Simulation summary

amorphous InZnO_x (In/Zn = 1/2), Zn atom (bonded to 4 O; to 5 O without the defect; 3.81 Å from the defect) at an O vacancy holding one H (charge +1; as H on metal; the missing O was bonded to 3 In and 2 Zn; nearest metals Zn at 1.9 Å, In at 2.1 Å, In at 2.5 Å, In at 2.7 Å and Zn at 2.7 Å); r2SCAN (remark: not checked against measurements; a learned potential made the glass; without the cell's charged background, about 0.2 eV higher per unit of positive charge; with the core hole its sign may differ); initial-state Zn 1s core-level binding energy shift relative to the Zn average in the defect-free film -0.49 eV; Zn 1s binding energy shift without final-state effects, relative to the same atom in the absence of the defect 0.01 eV
amorphous InZnO_x (In/Zn = 1/3), Zn atom (bonded to 4 O; 2.87 Å from the defect) (the higher in shift of 2 such) at an O vacancy (charge +2; the missing O was bonded to 2 In and 2 Zn; nearest metals In at 2.4 Å, In at 2.5 Å, Zn at 2.5 Å, Zn at 2.9 Å and Zn at 2.9 Å); r2SCAN (remark: not checked against measurements; a learned potential made the glass; without the cell's charged background, about 0.2 eV higher per unit of positive charge; with the core hole its sign may differ); initial-state Zn 1s core-level binding energy shift relative to the Zn average in the defect-free film 0.61 eV; Zn 1s binding energy shift without final-state effects, relative to the same atom in the absence of the defect 0.23 eV